Computed values

Calculations on an O atom (bonded to 3 Ga; 3.14 Å from the defect) at an O vacancy (charge 0; the missing O was bonded to 3 In and 1 Ga; nearest metals Ga at 1.6 Å, In at 1.8 Å, In at 2.6 Å, In at 2.7 Å and Ga at 3.2 Å) in amorphous In-Ga-Zn oxide (In:Ga:Zn = 1:4:1) with LAK on r2SCAN geometries (remark: such values missed their lab check; a learned potential made the glass) yield a quadrupole coupling C_Q of ¹⁷O of 3.19 MHz.
With LAK on r2SCAN geometries, we obtain for an O atom (bonded to 1 In, 1 Ga and 2 Zn; 2.98 Å from the defect) at an O vacancy with one H 2.5 Å away (charge -1; as H on metal; the missing O was bonded to 1 Ga and 2 Zn; the metals nearest to the vacant site are Zn at 1.3 Å, Ga at 1.7 Å, Ga at 2.8 Å, Zn at 2.9 Å and Zn at 3.4 Å) in amorphous In-Ga-Zn oxide (In:Ga:Zn = 1:3:6) (remark: such values missed their lab check; a learned potential made the glass; metals trap two of the electrons, and in HSE06 such forms are almost never as stable as charge +1) a quadrupole coupling C_Q of ¹⁷O of 1.63 MHz.